Formula & Symmetry & Case & Functional & Remark & Result \\
\hline
the aqueous equilibrium [MoO2(OH)2(H2O)] + C2H5NO2 ⇌ [MoO2(C2H4NO2)(OH)(H2O)] + H2O & - & ligand, in any protonation state: glycinate & ωB97M-V/SMD//B3LYP-D4 with 12 explicit outer waters & not checked against measurements, and ωB97M-V/SMD's mean absolute error on binding constants is 1.8 log units & log10 of the equilibrium constant at 25 °C 2.2; standard Gibbs energy of reaction at 25 °C -12.5 kJ/mol \\
polar Pca2₁ phase of ZrO$_{2}$ with 6.25 cat.% Ge & - & (111) film, +2% biaxial strain, one Zr$_{30}$Ge$_{2}$O$_{64}$ SQS & r²SCAN+rVV10 & the polar phase is strongly distorted & mean Born effective charge of Ge 4.46 e; mean Born effective charge of Zr 5.36 e; mean Born effective charge of O -2.65 e \\
reaction MoH2(cyclo[CCHCHCHCH])(Cp)* → MoH2(Cp)* + cyclo[CCHCHCHCH]* on Si-terminated tetragonal MoSi2(112) & - & - & harmonic transition-state theory on r²SCAN+rVV10//rev-vdW-DF2 & the same calculation in rev-vdW-DF2 missed its lab check on barriers; the barrier may be far too high, as the path may not begin at the reactant's lowest pose; an earlier saddle may be higher; no saddle, and the path may rise further & log10 of the forward rate constant in s⁻¹ (200 °C) 3.4; log10 of the forward rate constant in s⁻¹ (300 °C) 5.3; log10 of the forward rate constant in s⁻¹ (400 °C) 6.6; log10 of the backward rate constant in s⁻¹ (300 °C, per site at unit coverages) 1.4 \\
*NH$_{2}$ → *NH + *H on Al$_{3}$Ta(110) (Al-terminated) & - & - & harmonic transition-state theory on RPBE//rev-vdW-DF2 & - & log10 of the forward rate constant in s⁻¹ (200 °C) -1.3; log10 of the forward rate constant in s⁻¹ (300 °C) 1.2; log10 of the forward rate constant in s⁻¹ (400 °C) 3.0; log10 of the backward rate constant in s⁻¹ (300 °C, per site at unit coverages) 5.0 \\
interstitial O in a stack of amorphous SiO2 between Pt(111) electrodes & - & 1.0 Å from the electrode's outer plane at interface 2, 9.9×10¹³ per cm² & hybrid DFT (HSE06) & one site in one model; its own relaxation would lower it; run without spin; not checked against measurements & formation energy at the electrode's Fermi level (against O2 molecules) -1.13 eV \\
gaseous CN & - & name: cyano radical & PBE0-D3(BJ)//ωB97X-D3(BJ) & this method's mean absolute error is over its lab check's limit & adiabatic electron affinity 3.89 eV \\
zincblende gallium arsenide & - & missing arsenic atom, charge 0, spin 1/2, about Cs symmetry, nucleus: As with 4 Ga at 2.44 to 2.48 Å, 2.48 Å from the atom with the most spin, mean of 2 alike & hybrid DFT (HSE06) & this charge is never the stable one & net spin on the atom (in its Voronoi cell) 0.060 electrons; net s spin on the atom (in its PAW sphere) 0.006 electrons; net p spin on the atom (in its PAW sphere) 0.024 electrons; net d spin on the atom (in its PAW sphere) 0.002 electrons \\
a-InGaZnO$_{4}$ (cooling rate 270 K/ps) & - & O atom (bonded to 1 In, 1 Ga and 1 Zn at 1.82 to 2.11 Å), quenched structure 8, no defects & LAK on r²SCAN geometries & such values missed their lab check; a learned potential made the glass; the sign means little, as η is near 1 & quadrupole coupling C_Q of ¹⁷O 2.18 MHz \\
gaseous Si(SiH3)F3 & - & name: trifluoro(silyl)silane & B2GP-PLYP-D3(BJ)//ωB97X-D3(BJ) & not checked against measurements; the ion is at best metastable & adiabatic electron affinity -0.13 eV; anion vertical detachment energy 1.38 eV \\
bare (0001) face of cobalt & - & inhibitor layer of butanal (bound by butanal → C4H7O* + ½ H2), 1.47 nm² supercell & optB88-vdW//r²SCAN+rVV10 & r2SCAN+rVV10 missed its lab check on layers' densities and losses & saturation coverage (until sites run out or further molecules gain over 0.6 eV less than the first) 6.1 molecules per nm² \\
Ge-doped 4H-SiC (P6₃mc, 3.0×10²¹ cm⁻³, 6.25% of C sites substituted) & - & neutral dopants periodically arranged on hexagonal sites (4 Si neighbors, symmetry 3m), undoped lattice constants from r2SCAN, SOC omitted & DFT (r2SCAN) & not checked against measurements; another form is close in energy, and other methods may prefer it; the conduction band edge is ill-defined & shift on doping of the lowest level into which the conduction band edge splits -0.477 eV; spectral weight of the lowest level into which the conduction band edge splits 22 %; shift on doping of the second-lowest level into which the conduction band edge splits -0.117 eV; spectral weight of the second-lowest level into which the conduction band edge splits 8 %; shift on doping of the third-lowest level into which the conduction band edge splits 0.130 eV; spectral weight of the third-lowest level into which the conduction band edge splits 62 % \\
dissociation of adsorbed AlH$_{2}$I into adsorbed AlHI and an adsorbed H atom on Al-terminated γ-TiAl(110) & - & - & harmonic transition-state theory on r²SCAN+rVV10//rev-vdW-DF2 & the same calculation in rev-vdW-DF2 missed its lab check on barriers; the slab's lower magnetic state isn't used & log10 of the backward rate constant in s⁻¹ (300 °C, per site at unit coverages) 8.7; log10 of the reaction probability per collision from the gas (300 °C) 0.0 \\
Cu2O(100) with 5.6 bridging OH per nm² (a model of copper's native oxide) versus amorphous TiO2 with 4.1 OH per nm² & - & initial uptake of TiCl4 with no inhibitor, precursor at 10 Pa & transition-state theory on rev-vdW-DF2//r²SCAN+rVV10 (no better than guessing on published processes) & this method missed its lab check on sticking probabilities; first steps on ideal surfaces, not a film's selectivity; one patch of a glass that a learned potential made; the limits are for a further step that takes 1 s or no time; this approach missed its lab check on selectivity; uptake on TiO2 may be too high & lower limit of log10 of the uptake rate on oxidised Cu over that on TiO2 (350 °C) -1.1; upper limit of log10 of the uptake rate on oxidised Cu over that on TiO2 (350 °C) 0.0 \\
gaseous Ir(NH2) & - & name: amidoiridium & r²SCAN-D4//ωB97X-D3(BJ) & the singlet is spin-contaminated, so the true gap is probably about twice this & electronic energy of the singlet relative to the triplet 0.24 eV \\
non-crystalline In–Ga–Zn oxide with [In]:[Ga]:[Zn] = 1:2:1 & - & O atom (bonded to 3 Ga; 3.59 Å from the defect) at an O vacancy (charge 0; the missing O was bonded to 3 Ga; nearest metals Ga at 1.6 Å, Ga at 1.6 Å, Ga at 2.4 Å, Ga at 3.2 Å and Zn at 3.4 Å) & HSE06 on r²SCAN geometries & such values missed their lab check; a learned potential made the glass & quadrupole coupling C_Q of ¹⁷O 6.36 MHz \\
non-crystalline In–Ga–Zn oxide with [In]:[Ga]:[Zn] = 3:1:1 & - & O atom (neighbours In at 2.01 Å (which has 5 O), In at 2.06 Å (5 O), In at 2.08 Å (6 O); 2.86 Å from the defect) at an O vacancy holding one H (charge +1; as H on metal; the missing O was bonded to 3 In; nearest metals In at 2.0 Å, In at 2.1 Å, In at 2.2 Å, In at 3.2 Å and Ga at 3.6 Å) & LAK ΔSCF on r²SCAN geometries & not checked against measurements; a learned potential made the glass; without the cell's charged background, about 0.2 eV higher per unit of positive charge & core-level O 1s binding-energy shift (relative to its element's mean in the defect-free film) -0.34 eV \\
cation-codoped polar orthorhombic ZrO$_{2}$ containing Ga (6.25% of cation sites) and Nb (6.25% of cation sites) & - & relaxed lattice parameters and positions (zero stress), one Zr$_{28}$Ga$_{2}$Nb$_{2}$O$_{64}$ SQS, no configurational averaging & DFT (r2SCAN) & not checked against measurements & lattice constant a 5.296 Å; lattice constant b 5.042 Å; lattice constant c 5.077 Å \\
dinickel phosphide (Ni$_{2}$P) & P$\bar{6}$2m, No. 189 & r²SCAN geometry & r²SCAN + Boltzmann transport with a constant mean free path & this method missed its lab check & apparent carrier density from the size of the mean Hall coefficient at 295 K 3.67 ×10²² cm⁻³; Hall mobility at 295 K per nm of mean free path 1.41 cm²/(V s) \\
dissociative attachment process e + O$_{3}$ → O + O$_{2}$⁻ in the gas phase & - & parent molecule: ozone & r²SCAN-D4//ωB97X-D3(BJ) & not checked against measurements & thermochemical threshold energy at 0 K 0.67 eV \\
hydroxylated monoclinic ZrO2(-111), with 4.5 bridging OH per nm² & - & reaction O-H* + SiMe2(NMe2)2 → O-SiMe2(NMe2)* + HNMe2 (SiMe2(NMe2)2 = bis(dimethylamino)dimethylsilane), 1.33 nm² cell, gas at 10 Pa & transition-state theory on optB88-vdW//r²SCAN+rVV10 & r2SCAN+rVV10 missed its lab check on sticking probabilities & log10 of the reverse rate constant in s⁻¹ (250 °C) -1.9; log10 of the reaction probability per collision (250 °C) -2.1 \\
cubic Y2O3 & Ia-3 & interstitial O, charge +1, spin 1/2, about C1 symmetry & PBEsol on HSE06 geometries & - & net spin on all the O atoms 1.01 electrons; net spin on all the Y atoms -0.01 electrons \\
ruthenium aluminide (RuAl) & Pm$\bar{3}$m, No. 221 & ruthenium interstitial, Ru-Ru dumbbell on the Ru site, approximately along ⟨010⟩ & RPBE + dilute-defect thermodynamics with r²SCAN vibrations & not checked against measurements; uses lower magnetic states in which it wasn't relaxed & log10 of the equilibrium concentration per lattice site at 400 °C (stoichiometric crystal) -35.1; log10 of the equilibrium concentration per lattice site at 400 °C (0.2 at.% excess Al) -37.5; log10 of the equilibrium concentration per lattice site at 400 °C (0.2 at.% excess Ru) -32.8 \\
non-crystalline In–Ga–Zn oxide with [In]:[Ga]:[Zn] = 1:1:4 & - & Zn atom (bonded to 4 O at 1.92 to 1.97 Å), quenched structure 2, no defects & r²SCAN with semicore states & such values missed their lab check; a learned potential made the glass & quadrupole coupling C_Q of ⁶⁷Zn -15.7 MHz \\
gaseous Hf(NMe2)2 & - & name: bis(dimethylamido)hafnium & B2GP-PLYP-D3(BJ)//ωB97X-D3(BJ) & not checked against measurements; more diffuse functions might bind the anion more; the ion is at best metastable & adiabatic electron affinity -0.06 eV; anion vertical detachment energy 0.07 eV \\
2H-molybdenum diselenide & - & zirconium-for-molybdenum substitution, optimal growth conditions for doping, Zr at -2.45 eV and Mo at 0 eV on a chemical-potential scale where the pure elements are 0 & r²SCAN+rVV10 with HSE06 band edges & not checked against measurements & formation energy with Fermi level at valence band top (charge -1) 1.86 eV; formation energy with Fermi level at valence band top (charge -2) 2.58 eV; formation energy with Fermi level in mid gap 1.16 eV \\
HfAl$_{2}$O$_{5}$ with an amorphous structure & - & reaction Al-O + NH3 → Al-NH2 + H-O of one molecule with one Al-O bond, at one 1.83 Å bond picked for a low transition state and for a low product, with the attacked Al bonded to 4 O, and the leaving O to 2 Al and 1 Hf at angles of 109° and 132° to the bond & rev-vdW-DF2 on r²SCAN+rVV10 geometries & the same calculation in r2SCAN+rVV10 missed its lab check on reaction energies; a learned potential made the glass; other bonds change too; the search is unsure in glasses with a metal & reaction energy (from the free gas and the empty glass, negative if favourable) 0.16 eV \\
interstitial H near the interface of amorphous HfO2 on amorphous SiO2 & - & 4.0 Å into the amorphous SiO2 from interface 2, bonded to 1 O at charge +1, bonded to 1 Si at charge -1 & HISS & one site in one model; a metastable level in HSE06; includes a wider rearrangement of the stack; its depth differs with its charge; the same calculation in HSE06 missed its lab check & transition level above valence band of amorphous HfO2 (0/-1) 3.76 eV \\
the gas-phase ion-pair formation e⁻ + GaMe2(OH) → GaMe(OH)⁺ + CH3⁻ + e⁻ & - & - & ωB97M-V//ωB97X-D3(BJ) & not checked against measurements & thermochemical threshold energy at 0 K 9.82 eV \\
Σ51(551)[1$\bar{1}$0] symmetric tilt GB in fcc Cu & - & - & DFT (PBEsol) & the same calculation in r2SCAN missed its lab check & grain boundary energy 0.832 J/m² \\
Si4O5N2 on Si(001) & - & Si atom (bonded to 1 H at 1.48 Å, 1 O at 1.76 Å and 2 Si at 2.30 to 2.39 Å; bonded to the added H; 1.8 Å into the Si from the interface) at interstitial H (charge +1; 0.9 Å into the Si from the interface) in a stack & HSE06 ΔSCF & atoms' shifts narrowly missed their lab check; one small model of the interface; the frozen core made Si's shifts 12% too large in test molecules & core-level Si 2p binding-energy shift (relative to the same atom without the defect) 0.82 eV \\
decomposition of adsorbed HF to F and H adatoms over Ru/Si-terminated RuSi(110) (CsCl prototype) & - & - & rev-vdW-DF2 & not checked against measurements & reaction energy (each species adsorbed separately) -0.85 eV \\
polycrystalline face-centred cubic Au wire with a 1-nm nonconductive liner & - & trench twice as deep as wide, 295 K, diffuse walls, grain length three times the conductor's width & r²SCAN + a Boltzmann-Landauer line model & not checked against measurements; some of the line model's inputs missed their lab checks; the functionals differ widely on the bulk resistivity; the grain boundaries' resistance may not be converged; the grain boundaries' resistance may depend on the cell & resistance per length (12 nm wide trench) 411 Ω/μm \\